Computed values

PBEsol run on tetragonal Al3Co2Fe (P4/mmm, tetragonal), (101) slab, 5.4 Å thin film finished: γ_surf = 2.78 J m-2
HSE06 run on tetragonal AlTi5Zn4 (P4/mmm, tetragonal), (110) slab, 4.0 Å thin film (remark: doubtful: it includes the strain energy of another functional's geometry) finished: γ_surf = 1.66 J m-2
EAM (force field) run on orthorhombic Co3Mo (Pmmn, orthorhombic), (100) slab, 4.0 Å thin film finished: γ_surf = 1.79 J m-2
HISS run on hexagonal GaLaPt2 (P6_3/mmc, hexagonal), (10-10) slab, 15.2 Å thin film (remark: doubtful: it includes the strain energy of another functional's geometry) finished: γ_surf = 1.68 J m-2
rev-vdW-DF2 run on rhombohedral AsLa4Te3 (R-3m, rhombohedral), (10-10) slab, 6.4 Å thin film (remark: doubtful: it includes the strain energy of another functional's geometry) finished: γ_surf = 1.05 J m-2
PBEsol run on monoclinic In3Ni7 (C2/m, monoclinic), (010) slab, 3.8 Å thin film finished: γ_surf = 1.66 J m-2
LDA run on cubic AlFe2Mo (Fm-3m, cubic), (110) slab, 10.2 Å thin film (remark: not the ground state; doubtful: it includes the strain energy of another functional's geometry) finished: γ_surf = 2.62 J m-2
r2SCAN run on monoclinic Ag3Au4Sn2 (C2/m, monoclinic), (110) slab, 7.7 Å thin film finished: γ_surf = 0.73 J m-2